1. VMnRu2 (P4/mmm): DFT-r2SCAN formation energy per atom -0.3 eV atom⁻¹